DFT results

Crystal, Case, Theory, Remark, Potential energy relative to the slab at rest and the projectile at infinity [eV]
"Mo(110), with half a layer of O in threefold hollows (2×1)", "one impact of a neutral 15 eV Ar atom, incident along the normal, aimed at a point 0.1 Å from the highest atom, which is O, on a line that passes 0.10 Å from O 1.1 Å above the top and 1.65 Å from Mo at the top, slab at 0 K, at the moment of the greatest force on the projectile", RPBE on r2SCAN geometries, "not checked against measurements; one trajectory, not a mean", 7.45
SiO₂ α-quartz (0001) surface with 9.7 geminal SiOH per square nanometre after addition of 5.6 HF per square nanometre, "one impact of a neutral 50 eV Ar atom, incident along the normal, aimed at a point 0.1 Å from the highest Si atom, on a line that passes 0.63 Å from O 3.1 Å above the top and 0.63 Å from H 2.6 Å above the top, slab at 0 K, at the moment of the greatest force on the projectile", HSE06 on r2SCAN geometries, "not checked against measurements; one trajectory, not a mean", 13.26
"Si(100)-(2×1), with one F on each dimer atom", "one impact of a neutral 25 eV F atom, incident along the normal, aimed at a point 0.1 Å from the highest Si atom, on a line that passes 0.59 Å from F 1.5 Å above the top and 0.10 Å from Si at the top, slab at 0 K, at the moment of the greatest force on the projectile", r2SCAN+rVV10 on r2SCAN geometries, "not checked against measurements; one trajectory, not a mean", 7.10
clean TiN(100), "one impact of a neutral 25 eV F atom, incident along the normal, aimed at a point 0.1 Å from the highest Ti atom, on a line that passes 0.10 Å from Ti 0.2 Å below the top and 0.10 Å from N 2.2 Å below the top, slab at 0 K, at the moment of the greatest force on the projectile", RPBE on r2SCAN geometries, "not checked against measurements; one trajectory, not a mean", 20.00
"β-phase Si₃N₄(0001), clean and reconstructed", "one impact of a neutral 50 eV Ar atom, incident along the normal, aimed at a point 0.1 Å from the middle of the widest gap between the top atoms, on a line that passes 0.24 Å from N 1.7 Å below the top and 1.54 Å from Si 1.9 Å below the top, slab at 0 K, at the moment of the greatest force on the projectile", DFT-r2SCAN, "not checked against measurements; one trajectory, not a mean", 12.54
surface-fluorinated monoclinic HfO₂(1̄11) (F areal density 18.3 nm⁻²), "one impact of a neutral 50 eV Kr atom, incident along the normal, on a line that passes 1.14 Å from F 1.0 Å above the top and 1.30 Å from Hf 0.5 Å below the top, slab at 0 K, at the moment of the greatest force on the projectile", DFT-r2SCAN, "not checked against measurements; one trajectory, not a mean", 20.73